Relaxed structures from a DFT study of an adatom of Re on free-standing monolayer 2H-WSe2

They can include metastable forms and reference structures, such as a clean host or a free molecule. Learned potentials proposed many of the starting structures, and made any amorphous part.

A slab (ReSe72W36, net moment 1 μB), relaxed in HSE06:
109
Lattice="19.7233 0 0 -9.8616 17.0809 0 0 0 19" pbc="T T F"
Se 16.436 2.146 7.461
Se 0.044 1.864 7.741
Se 3.304 1.925 7.704
Se 6.575 1.93 7.692
Se 9.846 1.925 7.704
Se 13.105 1.864 7.741
Se 1.661 4.775 7.744
Se 4.941 4.799 7.742
Se 8.209 4.799 7.742
Se 11.488 4.775 7.744
Se -3.287 13.244 7.709
Se -6.568 13.251 7.747
Se -0.006 13.251 7.747
Se -4.911 16.114 7.678
Se -1.663 16.113 7.678
Se -1.614 4.743 7.754
Se 14.763 4.743 7.754
Se -3.287 7.564 7.752
Se 0.011 7.588 7.767
Se 3.314 7.641 7.796
Se 9.835 7.641 7.796
Se 13.138 7.588 7.767
Se 6.575 7.665 7.815
Se -4.935 10.404 7.75
Se -1.639 10.404 7.75
Se 1.661 10.434 7.806
Se 11.488 10.434 7.806
Se 3.283 13.273 7.85
Se 9.866 13.273 7.85
Se -8.172 16.099 7.764
Se 1.598 16.099 7.764
Se 4.79 16.053 7.79
Se 8.359 16.053 7.79
Se 4.976 10.526 7.888
Se 8.173 10.526 7.888
Se 6.575 13.46 8.091
W 16.436 0.181 8.994
W 6.575 0.008 9.338
W 3.359 0.012 9.356
W 9.791 0.011 9.356
W 14.79 2.784 9.354
W 18.082 2.784 9.354
W 1.67 2.864 9.386
W 4.943 2.871 9.37
W 8.206 2.871 9.37
W 11.48 2.864 9.386
W 0.016 5.687 9.421
W 3.299 5.713 9.422
W 6.575 5.724 9.426
W 9.851 5.713 9.422
W 13.133 5.687 9.421
W 16.436 5.662 9.404
W -1.649 8.512 9.421
W 14.799 8.512 9.421
W -6.547 11.367 9.429
W -3.287 11.362 9.398
W -0.027 11.367 9.429
W -4.906 14.223 9.37
W -1.668 14.223 9.37
W 1.634 8.528 9.452
W 11.515 8.528 9.452
W 4.933 8.58 9.495
W 8.217 8.58 9.495
W 3.257 11.384 9.515
W 9.893 11.384 9.515
W -8.151 14.198 9.457
W 1.577 14.198 9.457
W -9.75 17.075 9.465
W 3.176 17.075 9.465
W 6.575 11.466 9.598
W 4.694 14.262 9.685
W 8.456 14.262 9.685
Re 6.575 16.045 10.902
Se 16.436 1.685 11.01
Se 3.322 1.908 11.031
Se 6.575 1.9 11.018
Se 9.827 1.908 11.031
Se -1.644 4.675 11.042
Se 14.793 4.675 11.042
Se -3.287 13.275 11.042
Se -4.882 16.135 11.019
Se -1.692 16.135 11.019
Se 0.036 1.923 11.053
Se 13.114 1.923 11.053
Se 1.661 4.739 11.074
Se 4.939 4.742 11.068
Se 8.211 4.742 11.068
Se 11.488 4.739 11.074
Se -3.287 7.546 11.08
Se -0.018 7.563 11.097
Se 3.278 7.585 11.117
Se 6.575 7.592 11.132
Se 9.871 7.585 11.117
Se 13.168 7.563 11.097
Se -4.905 10.411 11.08
Se -1.669 10.411 11.08
Se 1.582 10.403 11.125
Se 11.567 10.403 11.125
Se -6.483 13.269 11.083
Se -0.091 13.269 11.083
Se -8.028 16.144 11.065
Se 1.454 16.144 11.065
Se 4.908 10.455 11.199
Se 8.241 10.455 11.198
Se 3.086 13.195 11.238
Se 10.064 13.195 11.238
Se 6.575 13.423 11.306
Se 4.286 15.997 11.538
Se 8.864 15.996 11.539

A slab (ReSe72W36, charge +1), relaxed in rev-vdW-DF2:
109
Lattice="19.8263 0 0 -9.9132 17.1701 0 0 0 19" pbc="T T F"
Se 16.522 2.104 7.459
Se 3.325 1.94 7.65
Se 6.609 1.945 7.639
Se 9.893 1.94 7.649
Se -4.935 16.2 7.625
Se -1.674 16.2 7.625
Se 0.046 1.876 7.693
Se 13.172 1.876 7.692
Se -1.625 4.749 7.712
Se 14.843 4.749 7.712
Se 1.671 4.798 7.697
Se 4.967 4.829 7.689
Se 8.25 4.829 7.689
Se 11.547 4.798 7.696
Se -3.304 7.593 7.706
Se 0.011 7.621 7.719
Se 13.206 7.621 7.718
Se 3.332 7.683 7.744
Se 9.885 7.683 7.743
Se -4.961 10.455 7.7
Se -1.648 10.455 7.7
Se -6.603 13.323 7.695
Se -3.304 13.313 7.658
Se -0.006 13.322 7.695
Se 4.805 16.147 7.724
Se 8.412 16.147 7.724
Se -8.209 16.19 7.713
Se 1.6 16.19 7.712
Se 6.609 7.71 7.762
Se 1.671 10.49 7.754
Se 11.547 10.49 7.754
Se 5.006 10.588 7.834
Se 8.212 10.588 7.833
Se 3.305 13.352 7.802
Se 9.912 13.352 7.802
Se 6.609 13.553 8.045
W 16.522 0.112 8.983
W 3.383 0.02 9.324
W 6.609 0.013 9.305
W 9.835 0.02 9.323
W 14.863 2.778 9.34
W 18.181 2.778 9.341
W 4.97 2.891 9.338
W 8.247 2.891 9.338
W -4.932 14.3 9.338
W -1.677 14.3 9.338
W 0.111 -0.002 9.435
W 13.106 -0.001 9.434
W 1.685 2.876 9.359
W 11.532 2.876 9.358
W 0.015 5.709 9.394
W 3.318 5.746 9.392
W 9.899 5.746 9.391
W 13.202 5.709 9.394
W 16.522 5.68 9.381
W 6.609 5.76 9.395
W -1.657 8.553 9.392
W 1.645 8.573 9.421
W 11.572 8.573 9.42
W 14.875 8.553 9.392
W -6.584 11.428 9.398
W -3.304 11.42 9.367
W -0.025 11.428 9.398
W -8.195 14.28 9.427
W 1.586 14.28 9.426
W 4.959 8.632 9.463
W 8.259 8.632 9.463
W 3.28 11.449 9.48
W 9.937 11.449 9.48
W 6.609 11.543 9.561
W 4.719 14.37 9.658
W 8.499 14.371 9.658
Se 16.522 1.666 11.006
Se 3.347 1.922 11.024
Se 6.609 1.914 11.007
Se 9.87 1.922 11.023
Se -1.653 4.691 11.04
Se 14.87 4.691 11.04
Se -3.304 13.344 11.03
Re 6.608 16.114 10.985
Se -4.903 16.222 11.008
Se -1.705 16.222 11.007
Se 0.048 1.932 11.055
Se 13.169 1.932 11.054
Se 1.674 4.764 11.066
Se 4.966 4.771 11.058
Se 8.251 4.771 11.058
Se 11.544 4.764 11.065
Se -3.305 7.581 11.071
Se -0.017 7.6 11.087
Se 3.298 7.628 11.107
Se 6.609 7.637 11.121
Se 9.92 7.628 11.106
Se 13.234 7.6 11.087
Se -4.932 10.464 11.069
Se -1.676 10.464 11.069
Se 1.594 10.46 11.112
Se 11.624 10.46 11.112
Se -6.516 13.34 11.072
Se -0.093 13.34 11.072
Se -8.056 16.233 11.054
Se 1.448 16.233 11.054
Se 4.938 10.521 11.184
Se 8.279 10.521 11.184
Se 3.106 13.267 11.22
Se 10.112 13.267 11.22
Se 6.609 13.53 11.32
Se 4.284 16.093 11.539
Se 8.933 16.093 11.541

A slab (ReSe72W36, net moment 1 μB), relaxed in r2SCAN+rVV10:
109
Lattice="19.7951 0 0 -9.8975 17.143 0 0 0 19" pbc="T T F"
Se 16.496 2.151 7.451
Se 0.043 1.871 7.738
Se 3.315 1.931 7.7
Se 6.599 1.936 7.689
Se 9.882 1.931 7.701
Se 13.155 1.871 7.738
Se -1.619 4.764 7.746
Se 1.667 4.791 7.738
Se 4.959 4.814 7.737
Se 8.239 4.814 7.737
Se 11.53 4.791 7.739
Se 14.817 4.764 7.746
Se -3.299 7.596 7.744
Se -4.953 10.445 7.745
Se -1.645 10.446 7.744
Se -6.594 13.302 7.744
Se -3.299 13.296 7.706
Se -0.004 13.302 7.744
Se -4.93 16.174 7.677
Se -1.668 16.174 7.677
Se 0.012 7.618 7.759
Se 13.186 7.617 7.76
Se 3.326 7.668 7.789
Se 6.599 7.691 7.809
Se 9.872 7.668 7.79
Se 1.668 10.474 7.8
Se 11.53 10.474 7.8
Se 3.298 13.324 7.844
Se 9.899 13.323 7.844
Se 4.817 16.119 7.792
Se 8.38 16.119 7.792
Se -8.203 16.159 7.761
Se 1.605 16.159 7.761
Se 4.993 10.563 7.882
Se 8.204 10.563 7.882
Se 6.598 13.503 8.082
W 16.496 0.193 9.004
W 6.599 0.009 9.34
W 3.369 0.013 9.358
W 9.828 0.013 9.359
W 14.851 2.798 9.351
W 18.142 2.798 9.351
W 1.675 2.875 9.385
W 4.961 2.881 9.37
W 8.237 2.881 9.37
W 11.522 2.875 9.386
W 0.016 5.711 9.417
W 3.31 5.734 9.42
W 6.599 5.745 9.425
W 9.888 5.734 9.42
W 13.181 5.71 9.417
W 16.496 5.688 9.4
W -1.655 8.546 9.417
W 14.852 8.546 9.418
W 1.641 8.56 9.448
W 11.557 8.56 9.449
W -6.573 11.41 9.428
W -3.299 11.405 9.397
W -0.025 11.41 9.428
W -4.924 14.276 9.371
W -1.674 14.276 9.371
W 4.95 8.61 9.492
W 8.247 8.61 9.492
W 3.27 11.427 9.513
W 9.928 11.427 9.513
W -8.186 14.252 9.458
W 1.588 14.252 9.458
W -9.788 17.134 9.466
W 3.19 17.134 9.466
W 6.599 11.507 9.595
W 4.714 14.313 9.688
W 8.483 14.313 9.688
Re 6.598 16.084 10.9
Se 16.497 1.71 11.015
Se 3.333 1.917 11.035
Se 6.599 1.908 11.022
Se 9.865 1.917 11.036
Se -1.651 4.697 11.042
Se 14.849 4.697 11.042
Se -3.299 13.323 11.046
Se -4.9 16.195 11.023
Se -1.698 16.195 11.024
Se 0.032 1.931 11.054
Se 13.166 1.931 11.054
Se 1.665 4.758 11.075
Se 4.956 4.76 11.07
Se 8.241 4.76 11.07
Se 11.532 4.758 11.076
Se -3.299 7.577 11.08
Se -0.019 7.593 11.097
Se 3.29 7.612 11.117
Se 6.599 7.62 11.133
Se 9.908 7.612 11.118
Se 13.216 7.593 11.097
Se 1.589 10.441 11.126
Se 11.608 10.441 11.126
Se -4.924 10.45 11.081
Se -1.674 10.45 11.081
Se -6.509 13.318 11.086
Se -0.089 13.317 11.086
Se -8.059 16.202 11.071
Se 1.462 16.202 11.071
Se 4.927 10.492 11.199
Se 8.27 10.492 11.199
Se 3.103 13.242 11.243
Se 10.094 13.242 11.243
Se 6.599 13.463 11.315
Se 4.309 16.059 11.549
Se 8.887 16.059 11.547

A slab (ReSe72W36, net moment 1 μB), relaxed in rev-vdW-DF2:
109
Lattice="19.8263 0 0 -9.9132 17.1701 0 0 0 19" pbc="T T F"
Se 16.522 2.161 7.427
Se 0.038 1.87 7.723
Se 3.318 1.933 7.683
Se 6.609 1.938 7.672
Se 9.9 1.933 7.683
Se 13.179 1.87 7.723
Se -1.621 4.774 7.728
Se 1.668 4.797 7.721
Se 4.966 4.821 7.719
Se 8.252 4.821 7.719
Se 11.549 4.797 7.721
Se 14.839 4.774 7.728
Se -3.304 7.611 7.726
Se 0.012 7.632 7.741
Se 13.206 7.632 7.742
Se -4.962 10.465 7.728
Se -1.647 10.465 7.728
Se -6.607 13.325 7.729
Se -3.304 13.318 7.69
Se -0.002 13.325 7.73
Se -8.222 16.184 7.749
Se -4.939 16.199 7.66
Se -1.669 16.199 7.66
Se 1.613 16.184 7.749
Se 3.33 7.679 7.772
Se 6.609 7.703 7.791
Se 9.887 7.679 7.772
Se 1.671 10.492 7.785
Se 11.546 10.492 7.785
Se 3.306 13.346 7.829
Se 9.912 13.346 7.828
Se 4.833 16.141 7.777
Se 8.385 16.141 7.777
Se 5 10.58 7.865
Se 8.218 10.58 7.865
Se 6.609 13.529 8.074
W 16.522 0.208 9.008
W 6.609 0.009 9.339
W 14.879 2.805 9.349
W 18.165 2.805 9.348
W 3.374 0.014 9.358
W 9.844 0.014 9.358
W 1.676 2.878 9.385
W 4.967 2.885 9.369
W 8.25 2.885 9.369
W 11.541 2.878 9.385
W 0.016 5.721 9.415
W 3.314 5.742 9.418
W 9.903 5.742 9.418
W 13.201 5.721 9.416
W 16.522 5.699 9.396
W 6.609 5.752 9.423
W -1.658 8.561 9.416
W 1.643 8.574 9.447
W 11.574 8.574 9.447
W 14.875 8.561 9.416
W -6.584 11.429 9.429
W -3.304 11.425 9.397
W -0.025 11.429 9.429
W -4.933 14.299 9.371
W -1.676 14.299 9.371
W 4.957 8.623 9.491
W 8.261 8.623 9.491
W 3.275 11.447 9.515
W 9.943 11.447 9.514
W -8.202 14.273 9.461
W 1.593 14.273 9.462
W -9.813 17.157 9.469
W 3.204 17.157 9.469
W 6.609 11.522 9.595
W 4.718 14.333 9.694
W 8.5 14.333 9.694
Re 6.609 16.105 10.907
Se 16.522 1.726 11.038
Se 6.609 1.911 11.037
Se -4.909 16.221 11.04
Se -1.7 16.221 11.04
Se 0.026 1.936 11.069
Se 3.336 1.92 11.051
Se 9.881 1.92 11.051
Se 13.191 1.936 11.069
Se -1.654 4.708 11.056
Se 14.872 4.708 11.056
Se 1.667 4.764 11.09
Se 4.963 4.767 11.084
Se 8.254 4.767 11.084
Se 11.551 4.764 11.09
Se -3.304 7.59 11.094
Se -0.019 7.606 11.112
Se 3.294 7.623 11.132
Se 6.609 7.63 11.147
Se 9.923 7.623 11.132
Se 13.237 7.606 11.112
Se -4.932 10.467 11.097
Se -1.677 10.467 11.097
Se 1.591 10.456 11.142
Se 11.626 10.456 11.142
Se -6.519 13.339 11.104
Se -3.304 13.345 11.062
Se -0.09 13.339 11.104
Se -8.072 16.228 11.088
Se 1.464 16.228 11.088
Se 4.933 10.505 11.215
Se 8.284 10.505 11.215
Se 3.104 13.259 11.267
Se 10.113 13.259 11.267
Se 6.609 13.474 11.331
Se 4.312 16.081 11.573
Se 8.906 16.081 11.573

A slab (ReSe72W36, charge -1), relaxed in r2SCAN+rVV10:
109
Lattice="19.7951 0 0 -9.8975 17.143 0 0 0 19" pbc="T T F"
Se 16.496 2.205 7.427
Se 3.304 1.918 7.718
Se 6.599 1.924 7.707
Se 9.893 1.918 7.718
Se -1.617 4.806 7.727
Se 1.662 4.781 7.739
Se 4.956 4.796 7.744
Se 8.241 4.796 7.744
Se 11.535 4.781 7.738
Se 14.814 4.806 7.727
Se -3.299 7.629 7.731
Se -4.955 10.466 7.746
Se -1.643 10.466 7.746
Se -3.299 13.309 7.72
Se -4.938 16.175 7.7
Se -1.66 16.175 7.7
Se 0.026 1.858 7.756
Se 13.171 1.858 7.756
Se 0.014 7.634 7.751
Se 13.183 7.634 7.751
Se 3.321 7.654 7.787
Se 6.599 7.67 7.808
Se 9.876 7.654 7.786
Se 1.669 10.478 7.802
Se 11.529 10.478 7.802
Se -6.603 13.312 7.762
Se 0.005 13.312 7.762
Se -8.227 16.157 7.788
Se 1.629 16.157 7.788
Se 4.982 10.537 7.881
Se 8.215 10.537 7.881
Se 3.305 13.318 7.853
Se 9.892 13.318 7.853
Se 4.857 16.107 7.86
Se 8.34 16.108 7.86
Se 6.599 13.444 8.083
W 16.496 0.299 9.058
W 14.864 2.864 9.34
W 18.128 2.864 9.34
W 3.355 0.007 9.382
W 6.599 0.004 9.361
W 9.842 0.007 9.382
W 1.662 2.872 9.393
W 4.955 2.87 9.383
W 8.242 2.87 9.383
W 11.535 2.872 9.393
W -3.299 5.725 9.384
W 0.016 5.73 9.408
W 3.304 5.724 9.42
W 6.598 5.729 9.427
W 9.893 5.724 9.42
W 13.181 5.73 9.408
W -4.944 8.564 9.411
W -1.654 8.564 9.411
W 1.64 8.561 9.445
W 11.557 8.561 9.445
W -6.576 11.413 9.435
W -3.299 11.415 9.403
W -0.022 11.413 9.435
W -4.928 14.277 9.389
W -1.67 14.277 9.389
W 4.946 8.588 9.489
W 8.251 8.588 9.489
W 3.268 11.416 9.52
W 9.929 11.417 9.52
W -8.2 14.246 9.479
W 1.602 14.246 9.479
W -9.809 17.118 9.497
W 3.211 17.118 9.497
W 6.599 11.452 9.6
W 4.738 14.252 9.713
W 8.46 14.252 9.713
Re 6.599 16.026 10.785
Se 3.317 1.917 11.049
Se 6.599 1.905 11.038
Se 9.88 1.917 11.049
Se 16.496 1.859 11.013
Se -1.653 4.746 11.036
Se 14.85 4.746 11.036
Se -4.907 16.193 11.044
Se -1.691 16.193 11.043
Se -0.001 1.946 11.052
Se 13.198 1.946 11.053
Se 1.653 4.76 11.073
Se 4.951 4.753 11.073
Se 8.246 4.753 11.073
Se 11.544 4.76 11.073
Se -3.299 7.601 11.071
Se -0.02 7.605 11.092
Se 3.284 7.601 11.115
Se 6.599 7.603 11.13
Se 9.913 7.601 11.115
Se 13.217 7.605 11.092
Se 1.589 10.434 11.129
Se 11.608 10.434 11.129
Se -4.925 10.457 11.084
Se -1.673 10.457 11.084
Se -6.516 13.315 11.1
Se -3.299 13.325 11.06
Se -0.082 13.315 11.1
Se -8.081 16.193 11.097
Se 1.483 16.193 11.097
Se 4.919 10.456 11.202
Se 8.278 10.456 11.202
Se 3.109 13.221 11.268
Se 10.089 13.221 11.268
Se 6.599 13.355 11.321
Se 4.347 16.035 11.573
Se 8.85 16.035 11.572

A slab (ReSe72W36, charge -1), relaxed in rev-vdW-DF2:
109
Lattice="19.8263 0 0 -9.9132 17.1701 0 0 0 19" pbc="T T F"
Se 16.522 2.215 7.404
Se 0.022 1.857 7.742
Se 3.307 1.921 7.702
Se 6.609 1.927 7.69
Se 9.911 1.921 7.702
Se 13.196 1.857 7.742
Se -1.619 4.815 7.712
Se 1.663 4.788 7.724
Se 4.963 4.804 7.728
Se 8.255 4.804 7.728
Se 11.555 4.788 7.724
Se 14.837 4.815 7.712
Se -3.304 7.643 7.716
Se 0.013 7.648 7.736
Se 13.204 7.648 7.736
Se -4.964 10.484 7.732
Se -1.645 10.484 7.732
Se -6.616 13.334 7.748
Se -3.304 13.33 7.705
Se 0.008 13.333 7.748
Se -4.947 16.2 7.683
Se -1.661 16.2 7.683
Se 3.325 7.667 7.772
Se 6.609 7.683 7.794
Se 9.892 7.667 7.772
Se 1.673 10.496 7.79
Se 11.545 10.496 7.79
Se 3.314 13.34 7.838
Se 9.904 13.34 7.838
Se 4.87 16.129 7.843
Se 8.348 16.129 7.843
Se -8.244 16.181 7.775
Se 1.636 16.181 7.775
Se 4.99 10.556 7.868
Se 8.228 10.556 7.868
Se 6.609 13.472 8.079
W 16.522 0.31 9.055
W 14.892 2.868 9.34
W 18.152 2.868 9.34
W 3.36 0.008 9.381
W 6.609 0.004 9.359
W 9.858 0.008 9.381
W 1.663 2.875 9.394
W 4.962 2.874 9.383
W 8.256 2.874 9.383
W 11.555 2.875 9.394
W -3.304 5.735 9.384
W 0.015 5.74 9.41
W 3.309 5.732 9.42
W 6.609 5.737 9.427
W 9.909 5.732 9.42
W 13.202 5.74 9.41
W -4.952 8.578 9.413
W -1.656 8.578 9.413
W 1.643 8.574 9.447
W 11.575 8.574 9.447
W -6.587 11.432 9.437
W -3.304 11.434 9.404
W -0.022 11.432 9.437
W -4.936 14.3 9.39
W -1.672 14.3 9.39
W 4.953 8.602 9.491
W 8.265 8.601 9.491
W 3.274 11.437 9.524
W 9.943 11.437 9.524
W -8.216 14.267 9.483
W 1.607 14.267 9.483
W -9.832 17.141 9.5
W 3.223 17.141 9.5
W 6.609 11.469 9.603
W 4.739 14.276 9.719
W 8.479 14.276 9.719
Re 6.609 16.06 10.803
Se 16.522 1.86 11.038
Se -0.005 1.949 11.069
Se 3.321 1.919 11.065
Se 6.609 1.907 11.052
Se 9.896 1.919 11.065
Se 13.223 1.949 11.069
Se -1.656 4.753 11.053
Se 1.655 4.766 11.09
Se 4.958 4.76 11.089
Se 8.259 4.76 11.089
Se 11.562 4.766 11.09
Se 14.874 4.753 11.053
Se -3.304 7.613 11.089
Se -0.021 7.617 11.11
Se 3.288 7.612 11.133
Se 6.609 7.614 11.147
Se 9.929 7.612 11.133
Se 13.238 7.617 11.11
Se 1.592 10.45 11.148
Se 11.626 10.45 11.148
Se -4.932 10.474 11.102
Se -1.676 10.474 11.102
Se -6.526 13.337 11.119
Se -3.304 13.347 11.077
Se -0.083 13.337 11.119
Se -8.092 16.219 11.113
Se -4.915 16.219 11.059
Se -1.694 16.219 11.059
Se 1.483 16.219 11.113
Se 4.926 10.472 11.222
Se 8.291 10.472 11.222
Se 3.11 13.241 11.294
Se 10.107 13.241 11.294
Se 6.609 13.375 11.338
Se 4.347 16.058 11.596
Se 8.87 16.058 11.596
